| Formula | Space group | Method | Unsigned quadrupole coupling constant (QCC) of Ge [MHz] | max. NQR freq. (Ge) [MHz] |
|---|---|---|---|---|
| BaGeS2 | P21/c | r²SCAN+rVV10 | 60.0 | 9.85 |